First-principles data

Formula & Symmetry & System & Functional & Result \\
\hline
Na2IrF6 & P-31m & +1% biaxial strain in the (0001) plane & MACE-MPA-0 (machine-learned potential) & energy relative to the unstrained cell 0.558 meV/atom; mean in-plane stress, positive in tension 0.618 GPa \\
ScTiNi₂ & P4/mmm, tetragonal & - & PBEsol & computed band gap 0.0 eV \\
Ti₅Cu₆Al & Immm, orthorhombic & - & r2SCAN & volume 14 Å³/atom \\
CuPd₅ & R32, rhombohedral & - & PBEsol & volume 14 Å³/atom \\
ordered AlP₀.₁₂₅As₀.₃₇₅Sb₀.₅ & C2, monoclinic & - & MACE-MPA-0 (machine-learned potential) & lowest optical phonon at the zone centre (negative if imaginary) 61.72 cm⁻¹ \\
SnPtS₄ & P-4m2, tetragonal & - & HSE06 & lattice constant a 7.217 Å; lattice constant c 10.09 Å; density 5.587 g/cm³; mean distance to the nearest neighbour 2.434 Å; shortest distance from Pt to its first shell of neighbours 2.368 Å; longest distance from Pt to its first shell of neighbours 2.390 Å \\
AuGeSb & F-43m, cubic & +3% strain along the [110] axis, no transverse cell relaxation & PBEsol & reflectance at 589 nm 67.36 %; refractive index at 589 nm 2.891; extinction coefficient at 589 nm 4.504; refractive index at 193 nm 0.728; extinction coefficient at 193 nm 2.268 \\
C7H7ClN2S & P-1 & at 2 GPa & LDA & computed smallest direct gap 3.177 eV \\
NaSn2As2 & R-3m & - & r2SCAN & density of states within about 0.2 eV of the Fermi level 0.299 states/eV per atom \\
AuPd₃ & Cmmm, orthorhombic & P = 6 GPa & PBEsol & volume 15 Å³/atom \\
Y₃Sc₃RhPbSi & P-6, hexagonal & -1.2% biaxial strain parallel to (0001) & PET-MAD-S 1.6 (machine-learned potential) & volume 24 Å³/atom \\
SrVO₂H & P4/mmm, tetragonal & - & HSE06 & volume 11 Å³/atom \\
Fe₅Ga₄Si & P4/mmm, tetragonal & - & HSE06 & computed band gap 0.0 eV \\
D0a TaNi₃ & - & -0.5% biaxial strain parallel to (001) & WC & computed band gap 0.0 eV \\
HfV₂N₃ & P2₁/m, monoclinic & - & HSEsol & volume 10 Å³/atom \\
Ni5Al6 & Immm & - & BEEF-vdW & computed band gap 0.0 eV \\